DFT results

Formula	System	Method	Result
product complex of the gas-phase protolysis Rh(acac)(cod) + (CH3)3CNH2 → Rh((CH3)3CNH)(cod) + Hacac	singlet; Hacac: acetylacetone (enol), acac: acetylacetonate, cod: 1,5-cyclooctadiene	ωB97X-D3(BJ)	d(Rh–O) for the bond broken by the reaction 2.19 Å; bond order (Mayer) of the Rh–O bond broken on going from reactants to products 0.16; d(H–N) for the bond broken by the reaction 3.99 Å; bond order (Mayer) of the H–N bond broken on going from reactants to products 0.00; separation of the rhodium and nitrogen atoms between which the reaction forms a bond 2.00 Å; Rh-N MBO (bond formed on reaction) 0.62
gas-phase reaction (EtCp)Rh(CO)₂ + HCOOH → Rh(HCOO)(CO)2 + EtCpH	EtCpH: 1-ethylcyclopentadiene	ωB97X-D3(BJ)	new Rh–O bond length in the first product 2.11 Å; Mayer bond order of the new Rh-O bond in the first product 0.84; q_Rh (Hirshfeld, product 1) 0.28 e; distance between the newly bonded H and C atoms in the second product 1.11 Å; Mayer bond index for the H-C bond formed in the second product 0.92
reactant complex of the gas-phase protolysis Rh(acac)(cod) + H2O2 → Rh(OOH)(cod) + Hacac	singlet; Hacac: acetylacetone (enol), acac: acetylacetonate, cod: 1,5-cyclooctadiene	ωB97X-D3(BJ)	d(Rh–O) for the bond broken by the reaction 2.05 Å; bond order (Mayer) of the Rh–O bond broken on going from reactants to products 0.61; d(H–O) for the bond broken by the reaction 0.99 Å; bond order (Mayer) of the H–O bond broken on going from reactants to products 0.93; separation of the rhodium and oxygen atoms between which the reaction forms a bond 4.16 Å; Rh-O MBO (bond formed on reaction) 0.00